First-principles data

Within r2SCAN, the (10-11) surface of Ti4SiN3 (P63/mmc) is found to have a γ_surf of 1.9 J/m^2.
Within r2SCAN, a (101̄1)-oriented surface of Sc₂SiBSe (P6̄m2, no. 187) is found to have a γ_surf of 1.2 J/m^2.